DFT results

Within r²SCAN, Sr7Si21N32 [Pm] is found to have an energy above the convex hull of competing phases of 31 meV/atom.
CsLiHfTe$_3$ [Cmcm, No. 63] was studied in HSE06, where its calculated band gap E$_g$ equals 0.93 eV.